Computed values

We ran r²SCAN+rVV10 on a surface Si atom (bonded to 3 Si, and to C of the adsorbate; 1.9 Å below the adsorbate-free surface's top heavy atom) beside reacted ZnMe2 (split into CH3ClZn (with Cl from the slab, with no bond to the surface) and CH3 (on Si)) on Si(100)-(2×1), with one Cl on each dimer atom (coverage 0.85 per nm²) (remark: other products may be lower) and found that its shortest Si–Si bond length is 2.36 angstrom, its largest bonded Si–Si distance is 2.41 angstrom and its Si(surface)-C(adsorbate) bond distance is 1.88 angstrom.